Calculated properties

HSE06 predicts that the Si jump along O–Si(IV)–O around site 21 (125° and 130° Si–O–Si angles) in structural model A of a-SiO2 has a formation energy (reference: atom in c-Si) of 3.32 eV, a hop reaction energy (E_FS − E_IS) of 0.410 eV and a migration energy of 0.88 eV.